DFT results

| compound | space group | method | result |
|---|---|---|---|
| ZnGaAlO4 | Imma, No. 74 | r²SCAN | α_e 1.29; electron polaron stabilization energy 111 meV; electron effective mass including polaronic renormalisation 0.40 m₀; average energy of the polar longitudinal-optic modes 84 meV |
| MgZnS2 | P-4m2, No. 115 | r²SCAN | α_e 0.719; electron polaron stabilization energy 34 meV; electron effective mass including polaronic renormalisation 0.27 m₀; α_h 1.58; polaronic binding energy of a hole 75 meV; effective mass of the hole polaron 1.7 m₀ |
| BaSrZrO4 | I4mm | r²SCAN | α_e 3.88; electron polaron stabilization energy 192 meV; average energy of the polar longitudinal-optic modes 48 meV |
| Tl2ZrSe3 | P21/m | r²SCAN+rVV10 and r²SCAN | α_e 1.73; electron polaron stabilization energy 35 meV; electron effective mass including polaronic renormalisation 1.2 m₀; α_h 1.07; polaronic binding energy of a hole 22 meV; effective mass of the hole polaron 0.41 m₀ |
| Sr3MgGeN4 | Pnna, No. 52 | r²SCAN | α_e 1.21; electron polaron stabilization energy 61 meV; electron effective mass including polaronic renormalisation 0.38 m₀; α_h 2.46; polaronic binding energy of a hole 127 meV; effective mass of the hole polaron 2.1 m₀ |
| Sr2(NO3)(OH)3 | P-62m, No. 189 | r²SCAN | α_e 7.28; average energy of the polar longitudinal-optic modes 45 meV |
| PbCN2 | Pnma, No. 62 | r²SCAN+rVV10 and r²SCAN | α_e 2.16; electron polaron stabilization energy 84 meV; electron effective mass including polaronic renormalisation 0.79 m₀; average energy of the polar longitudinal-optic modes 38 meV |
| CuBe2GaTe4 | I-42m, No. 121 | r²SCAN+rVV10 and r²SCAN | α_e 0.207; electron polaron stabilization energy 7.6 meV; electron effective mass including polaronic renormalisation 0.35 m₀; α_h 0.223; polaronic binding energy of a hole 8.2 meV; effective mass of the hole polaron 0.37 m₀ |
| La2YScS6 | P21/c, No. 14 | r²SCAN | α_e 2.24; electron polaron stabilization energy 85 meV; electron effective mass including polaronic renormalisation 1.9 m₀; α_h 1.63; polaronic binding energy of a hole 62 meV; effective mass of the hole polaron 0.84 m₀ |
| LaBN2 | P-1, No. 2 | r²SCAN | α_e 2.43; electron polaron stabilization energy 148 meV; electron effective mass including polaronic renormalisation 3.1 m₀; α_h 2.14; polaronic binding energy of a hole 129 meV; effective mass of the hole polaron 2.2 m₀ |
| BaSe3 | P-421m, No. 113 | r²SCAN+rVV10 and r²SCAN | α_e 1.23; electron polaron stabilization energy 21 meV; electron effective mass including polaronic renormalisation 0.57 m₀; α_h 2.12; polaronic binding energy of a hole 36 meV; effective mass of the hole polaron 2.6 m₀ |
| RbBrO3 | R3m, No. 160 | r²SCAN | α_e 4.44; electron polaron stabilization energy 127 meV; electron effective mass including polaronic renormalisation 2.7 m₀; α_h 7.58; average energy of the polar longitudinal-optic modes 27 meV |